First-principles data

r2SCAN+SOC predicts that conduction electrons in CaMgP2O7 (calcium magnesium pyrophosphate) [P-1] has a S at carrier concentration 1e+18 cm⁻³ and T = 900 K of -548 uV/K, a S at carrier concentration 1e+19 cm⁻³ and T = 900 K of -351 uV/K and a S at carrier concentration 1e+20 cm⁻³ and T = 900 K of -167 uV/K. r2SCAN+U gives Sr3Cr2O6 [I4/mmm] a per-axis rms displacement of Sr atoms from equilibrium at 0 K of 0.039 Å, a per-axis rms displacement of Cr atoms from equilibrium at 0 K of 0.036 Å and a per-axis rms displacement of O atoms from equilibrium at 0 K of 0.060 Å. HSE06+SOC predicts that conduction electrons in ScInSe3 [Cmc2_1] has a S at carrier concentration 1e+18 cm⁻³ and T = 600 K of -606 uV/K, a S at carrier concentration 1e+19 cm⁻³ and T = 600 K of -408 uV/K, a S at carrier concentration 1e+20 cm⁻³ and T = 600 K of -211 uV/K and a S at carrier concentration 1e+21 cm⁻³ and T = 600 K of -48 uV/K. HSE gives the XPS Mn 2p3/2 signal of Ba5Y8Mn4O21 [I4/m] a core-electron binding energy (CEBE) measured from the VB top of 637.93 eV. r2SCAN+SOC gives conduction electrons in Cs2LiVO4 [Cmc2_1] (remark: The electrons are so heavy that they may hop rather than move in bands, which the calculation assumes) a S at carrier concentration 1e+18 cm⁻³ and T = 600 K of -803 uV/K, a S at carrier concentration 1e+19 cm⁻³ and T = 600 K of -605 uV/K, a S at carrier concentration 1e+20 cm⁻³ and T = 600 K of -406 uV/K and a S at carrier concentration 1e+21 cm⁻³ and T = 600 K of -207 uV/K. r²SCAN predicts that SrBe(OH)4 [I41/acd] has a percentage lattice strain Δa/a at 1% volume dilatation of 0.41 and a linear strain along c (%) per 1% increase in volume of 0.19. r²SCAN gives GeSbTe3 [R3m] a (1/ρ)(dρ/dT) at 300 K of 0.34 % per K, a resistivity ρ at T = 77 K of 12 micro-ohm cm, an electrical resistivity ρ at 300 K of a 8 nm wire oriented along the most favourable of the three axes of 63 micro-ohm cm, an electronic mean free path λ at T = 300 K weighted by contribution to the current of 4.8 nm, a Drude lifetime τD at T = 300 K of 7.2 fs and an electronic thermal conductivity κe at 300 K estimated using the Wiedemann-Franz law of 14 W/mK. HSE06+SOC predicts that free holes in Ca2LaAgSe4 [P2/m] has a S at carrier concentration 1e+18 cm⁻³ and T = 900 K of 762 uV/K, a S at carrier concentration 1e+19 cm⁻³ and T = 900 K of 564 uV/K, a S at carrier concentration 1e+20 cm⁻³ and T = 900 K of 367 uV/K and a S at carrier concentration 1e+21 cm⁻³ and T = 900 K of 178 uV/K.